Relaxed structures from a DFT study of the reaction SiHCl* → SiH* + Cl* (decomposition of an adsorbed fragment; the group's Cl moves to a surface Si atom that is two bonds from its site) bridging the two atoms of one dimer (Si and Si) on otherwise clean Si0.5Ge0.5(001)-2×1, strained to the lattice of Si (−2.0%)

They can include metastable forms and reference structures, such as a clean host or a free molecule. Learned potentials proposed many of the starting structures, and made any amorphous part.

A slab (ClGe55H35Si58), relaxed in r2SCAN+rVV10 with the first 64 atoms held:
149
Lattice="15.3748 0 0 0 15.3748 0 0 0 25" pbc="T T F"
H 1.922 0.803 6.033
H 5.766 0.766 6
H 9.609 0.803 6.033
H 13.453 0.766 6
H 1.922 3.04 6.033
H 9.609 3.04 6.033
H 5.766 3.078 6
H 13.453 3.078 6
H 1.922 4.647 6.033
H 5.766 4.647 6.033
H 9.609 4.61 6
H 13.453 4.61 6
H 1.922 6.884 6.033
H 5.766 6.884 6.033
H 9.609 6.921 6
H 13.453 6.921 6
H 1.922 8.453 6
H 5.766 8.453 6
H 9.609 8.453 6
H 13.453 8.491 6.033
H 13.453 10.728 6.033
H 1.922 10.765 6
H 5.766 10.765 6
H 9.609 10.765 6
H 1.922 12.335 6.033
H 5.766 12.335 6.033
H 9.609 12.297 6
H 13.453 12.335 6.033
H 1.922 14.571 6.033
H 5.766 14.571 6.033
H 9.609 14.609 6
H 13.453 14.571 6.033
Si 1.922 1.922 7.018
Ge 5.766 1.922 7.018
Si 9.609 1.922 7.018
Ge 13.453 1.922 7.018
Si 1.922 5.766 7.018
Si 5.766 5.766 7.018
Ge 9.609 5.766 7.018
Ge 13.453 5.766 7.018
Ge 1.922 9.609 7.018
Ge 5.766 9.609 7.018
Ge 9.609 9.609 7.018
Si 13.453 9.609 7.018
Si 1.922 13.453 7.018
Si 5.766 13.453 7.018
Ge 9.609 13.453 7.018
Si 13.453 13.453 7.018
Si 0 1.922 8.424
Ge 3.844 1.922 8.424
Si 7.687 1.922 8.424
Ge 11.531 1.922 8.424
Ge 0 5.766 8.424
Si 3.844 5.766 8.424
Ge 7.687 5.766 8.424
Ge 11.531 5.766 8.424
Ge 0 9.609 8.424
Si 3.844 9.609 8.424
Si 7.687 9.609 8.424
Si 11.531 9.609 8.424
Ge 0 13.453 8.424
Ge 3.844 13.453 8.424
Si 7.687 13.453 8.424
Si 11.531 13.453 8.424
Si 7.678 0.001 9.784
Si 15.329 0.028 9.808
Ge 7.654 3.815 9.825
Si 11.592 3.841 9.826
Ge 15.321 3.814 9.847
Si 3.879 3.867 9.782
Ge 3.848 7.689 9.828
Ge 11.541 7.718 9.846
Si 15.359 7.687 9.818
Ge 3.873 11.502 9.833
Si 7.692 11.53 9.777
Si 11.546 11.535 9.78
Si 15.359 11.535 9.821
Ge 7.677 7.714 9.857
Ge 11.562 15.345 9.856
Ge 3.839 15.371 9.875
Si 1.854 0.028 11.149
Ge 1.97 3.815 11.145
Ge 9.642 3.804 11.144
Si 1.88 7.717 11.14
Si 1.903 11.511 11.121
Si 9.615 11.533 11.095
Si 9.573 15.366 11.141
Si 9.614 7.717 11.202
Si 13.485 0.008 11.292
Ge 5.728 3.844 11.303
Si 13.428 3.816 11.309
Ge 13.487 7.711 11.305
Ge 5.823 11.512 11.296
Ge 13.449 11.555 11.277
Ge 5.804 15.355 11.312
Ge 5.755 7.704 11.364
Si 1.92 1.896 12.525
Si 9.622 1.877 12.5
Ge 1.915 5.79 12.536
Ge 9.616 5.762 12.529
Si 1.909 9.627 12.468
Si 9.574 9.653 12.484
Ge 1.903 13.448 12.497
Si 9.581 13.444 12.453
Si 13.43 1.909 12.691
Si 13.509 9.64 12.727
Si 13.49 13.489 12.712
Ge 5.7 1.911 12.786
Ge 13.503 5.743 12.762
Ge 5.748 5.752 12.819
Ge 5.789 13.428 12.811
Ge 5.782 9.63 12.856
Ge 11.443 1.832 14.031
Ge 0.035 1.863 14.037
Si 0.108 9.542 14.005
Ge 11.478 9.594 13.995
Si 3.679 9.7 14.034
Ge 11.454 13.62 13.993
Ge 7.777 1.907 14.067
Si 3.684 1.993 14.082
Ge 7.799 5.759 14.133
Ge 11.468 5.753 14.094
Si 0.093 5.913 14.122
Si 7.861 9.741 14.088
Si 3.743 13.267 14.082
Si 7.84 13.307 14.066
Si 0.043 13.574 14.074
Ge 3.753 5.632 14.222
Si 0.943 3.887 14.849
Si 2.796 7.696 14.818
Si 0.942 11.567 14.782
Si 8.766 15.285 14.848
Ge 10.498 11.597 14.892
Ge 2.857 15.303 14.884
Si 10.818 7.708 15.245
Si 8.393 7.775 15.229
Si 10.915 3.785 15.28
Ge 8.49 3.807 15.411
Si 0.567 7.764 15.529
Si 8.214 11.538 15.602
Ge 0.475 0.001 15.692
Ge 11.036 0.008 15.706
Ge 3.212 11.48 15.664
Ge 3.202 3.739 15.752
H 7.944 3.742 16.843
Cl 11.758 3.733 17.18
Si 9.6 7.732 17.214
H 9.597 6.439 17.944
H 9.634 8.907 18.119

A slab (ClGe55H33Si58), relaxed in r2SCAN+rVV10 with the first 64 atoms held:
147
Lattice="15.3748 0 0 0 15.3748 0 0 0 25" pbc="T T F"
H 1.922 0.803 6.033
H 5.766 0.766 6
H 9.609 0.803 6.033
H 13.453 0.766 6
H 1.922 3.04 6.033
H 9.609 3.04 6.033
H 5.766 3.078 6
H 13.453 3.078 6
H 1.922 4.647 6.033
H 5.766 4.647 6.033
H 9.609 4.61 6
H 13.453 4.61 6
H 1.922 6.884 6.033
H 5.766 6.884 6.033
H 9.609 6.921 6
H 13.453 6.921 6
H 1.922 8.453 6
H 5.766 8.453 6
H 9.609 8.453 6
H 13.453 8.491 6.033
H 13.453 10.728 6.033
H 1.922 10.765 6
H 5.766 10.765 6
H 9.609 10.765 6
H 1.922 12.335 6.033
H 5.766 12.335 6.033
H 9.609 12.297 6
H 13.453 12.335 6.033
H 1.922 14.571 6.033
H 5.766 14.571 6.033
H 9.609 14.609 6
H 13.453 14.571 6.033
Si 1.922 1.922 7.018
Ge 5.766 1.922 7.018
Si 9.609 1.922 7.018
Ge 13.453 1.922 7.018
Si 1.922 5.766 7.018
Si 5.766 5.766 7.018
Ge 9.609 5.766 7.018
Ge 13.453 5.766 7.018
Ge 1.922 9.609 7.018
Ge 5.766 9.609 7.018
Ge 9.609 9.609 7.018
Si 13.453 9.609 7.018
Si 1.922 13.453 7.018
Si 5.766 13.453 7.018
Ge 9.609 13.453 7.018
Si 13.453 13.453 7.018
Si 0 1.922 8.424
Ge 3.844 1.922 8.424
Si 7.687 1.922 8.424
Ge 11.531 1.922 8.424
Ge 0 5.766 8.424
Si 3.844 5.766 8.424
Ge 7.687 5.766 8.424
Ge 11.531 5.766 8.424
Ge 0 9.609 8.424
Si 3.844 9.609 8.424
Si 7.687 9.609 8.424
Si 11.531 9.609 8.424
Ge 0 13.453 8.424
Ge 3.844 13.453 8.424
Si 7.687 13.453 8.424
Si 11.531 13.453 8.424
Si 7.677 0.001 9.785
Si 15.33 0.027 9.807
Ge 7.661 3.819 9.834
Si 11.585 3.846 9.837
Ge 15.322 3.812 9.844
Si 3.878 3.866 9.778
Ge 3.845 7.689 9.824
Ge 11.542 7.716 9.846
Si 15.363 7.688 9.814
Ge 3.871 11.503 9.831
Si 7.692 11.529 9.777
Si 11.547 11.534 9.78
Si 15.359 11.535 9.82
Ge 7.676 7.711 9.857
Ge 11.563 15.346 9.856
Ge 3.84 15.371 9.876
Si 1.854 0.026 11.148
Ge 1.97 3.812 11.143
Si 1.881 7.715 11.139
Si 1.902 11.511 11.12
Si 9.616 11.539 11.097
Si 9.573 15.37 11.141
Ge 9.64 3.811 11.182
Si 9.613 7.72 11.202
Si 13.487 0.005 11.29
Ge 5.724 3.835 11.297
Si 13.432 3.81 11.306
Ge 13.494 7.712 11.296
Ge 5.821 11.514 11.292
Ge 13.45 11.554 11.276
Ge 5.805 15.353 11.314
Ge 5.75 7.704 11.356
Si 1.921 1.894 12.524
Si 9.629 1.873 12.521
Ge 1.92 5.788 12.532
Si 1.907 9.626 12.466
Si 9.57 9.651 12.478
Ge 1.904 13.445 12.497
Si 9.584 13.448 12.454
Ge 9.638 5.791 12.583
Si 13.433 1.905 12.69
Ge 13.521 5.741 12.743
Si 13.507 9.636 12.72
Si 13.491 13.488 12.712
Ge 5.703 1.908 12.788
Ge 5.74 5.747 12.8
Ge 5.774 9.63 12.843
Ge 5.791 13.426 12.813
Ge 11.455 1.826 14.039
Ge 0.037 1.862 14.037
Si 0.105 9.542 14.001
Ge 11.477 9.568 13.985
Si 3.677 9.701 14.03
Ge 11.458 13.621 13.994
Ge 7.769 1.93 14.086
Si 3.685 1.99 14.08
Ge 11.529 5.764 14.122
Si 0.101 5.912 14.115
Si 7.848 9.73 14.073
Si 3.744 13.265 14.082
Si 7.844 13.313 14.065
Si 0.043 13.575 14.074
Ge 3.756 5.629 14.216
Ge 7.756 5.767 14.152
Si 0.947 3.885 14.845
Si 2.799 7.694 14.811
Si 0.941 11.566 14.78
Si 8.755 15.299 14.84
Ge 10.509 11.584 14.875
Ge 2.858 15.301 14.885
Si 8.346 7.781 15.242
Si 10.937 3.789 15.278
Si 10.881 7.705 15.303
Ge 8.49 3.827 15.448
Si 0.571 7.762 15.523
Si 8.229 11.528 15.583
Ge 0.477 0.001 15.693
Ge 11.026 0.003 15.711
Ge 3.208 3.738 15.75
Ge 3.211 11.477 15.663
Cl 11.805 3.71 17.164
Si 9.583 7.754 17.213
H 9.587 6.245 17.367
